Computed values

Q: What does r²SCAN on HSE06 geometries give for substitutional vanadium on the Al site in alpha-aluminum(III) oxide (space group R3̄c) (charge -1, spin 3/2, about C3 symmetry, nucleus: V with 6 O at 2.03 to 2.08 Å, part of the defect and with the most spin) (remark: transition-metal guests' couplings missed their lab check; the orbital term is left out, and may be large)?
A: The Fermi contact contribution to the ⁵¹V hyperfine coupling is -105 MHz and the b(⁵¹V) (A∥ = a + 2b) is 0.67 MHz.